DFT results

Calculations on Co3Pt3Ni2 (Fmmm) with HSEsol yield a theoretical band gap of 0.00 eV.
With sX-LDA, we obtain for MgTi2C (P63/mmc) a theoretical band gap of 0.00 eV.